First-principles data

NaNpO3 (Pnma); DFT-r2SCAN; flatness of the equilibrium crystal shape 1.02; elongation of the Wulff shape 1
Ag3F2 (No. 194); r²SCAN+rVV10; net magnetization 0.00 μB per atom